At the PET-OMat-S (machine-learned potential) level, the Ga_Sc defect in In2ScYN4 [R-3m, #166] (1 out of 4) shows a substitution energy E_sub of 4.33 eV. According to DFT-PBEsol, the Ge_Al defect (site 3 of 6) in triclinic Al11Mn4 (1 out of 22) has a substitution energy E_sub of 0.16 eV. At the PET-MAD-S 1.6 (machine-learned potential) level, P substituting for Se in Bi2Se [I41/amd] (1 in 8) shows a substitution energy E_sub of 1.06 eV. According to DFT-PBE, the In_Au defect (site 2 of 2) in Sn2Ag3Au3 [Amm2, #38] (1 out of 12) has a substitution energy E_sub of 0.23 eV. According to PET-OMat-S (machine-learned potential), the Mn_Fe defect in FeLiP [P4/nmm, #129] (1 out of 8) has a substitution energy E_sub of 0.22 eV. According to PBE+D3(BJ), the Bi_Te defect in Sn2S2SeTe [P3m1, #156] (biaxially strained by -0.75% in the ordered crystal's own (0001) plane, 1 out of 4) has a substitution energy E_sub of -0.07 eV. At the DFT (LDA) level, the As_S defect in PtSnSSe3 [P3m1, #156] (1 out of 4) (remark: doubtful: it includes the strain energy of another functional's geometry) shows a substitution energy E_sub of 1.07 eV. According to DFT (r2SCAN), the Bi_Ti defect in MoTiS2Te2 [P3m1, #156] (1 out of 4) (remark: doubtful: it includes the strain energy of another functional's geometry) has a substitution energy E_sub of 4.30 eV. At the DFT-PBEsol level, the As_C defect (site 2 of 2) in Si2CGe [R3m, #160] (1 out of 8) shows a substitution energy E_sub of -0.37 eV. At the DFT (LDA) level, C substituting for N in Cu4SnN4 [P-43m] (1 in 16) (remark: doubtful: it includes the strain energy of another functional's geometry) shows a substitution energy E_sub of 1.86 eV. At the DFT (LDA) level, the Bi_Te defect (site 1 of 2) in Mo2SSeTe2 [P3m1, #156] (1 out of 8) (remark: doubtful: it includes the strain energy of another functional's geometry) shows a substitution energy E_sub of 0.99 eV. According to PET-OMAD-S (machine-learned potential), the In_Zn defect in ZnO [F-43m, #216] (1 out of 16) has a substitution energy E_sub of 0.70 eV. According to DFT-PBEsol, the Sn_Sb defect in famatinite Cu3SbS4 [I-42m, #121] (1 out of 4) has a substitution energy E_sub of -1.00 eV. At the DFT-PBE level, the C_P defect (site 2 of 2) in Ga5P2As3 [R3m, #160] (1 out of 8) (remark: doubtful: it includes the strain energy of another functional's geometry) shows a substitution energy E_sub of 3.00 eV. At the PET-OMat-S (machine-learned potential) level, the As_Si defect in Zr2Hf2Si4Se3S [Cm, #8] (1 out of 16) shows a substitution energy E_sub of 0.02 eV. According to DFT-PBE, Ga substituting for Ge (site 2 of 5) in WGeSi [Cm] (1 in 15) has a substitution energy E_sub of -0.29 eV.